With HSE06 on r²SCAN geometries, we obtain for the metal with the most spin at interstitial H (charge 0; with a neutral H atom or a hole on O) in amorphous InGaZnO4 of low density (4.75 g/cm³) (remark: a learned potential made the glass; the isotropic part lacks core polarization; such forms are almost never the stable ones; some sites aren't minima in HSE06; most sites ionize in HSE06) an isotropic ⁶⁷Zn hyperfine coupling (mean over 7 sites where that is Zn) of -53.0 MHz, an isotropic ⁶⁷Zn hyperfine coupling (lowest of 7 sites where that is Zn) of -92.0 MHz, an isotropic ⁶⁷Zn hyperfine coupling (highest of 7 sites where that is Zn) of 15.0 MHz and a scatter (1σ) of the isotropic ⁶⁷Zn hyperfine coupling (over 7 sites where that is Zn) of 40 MHz.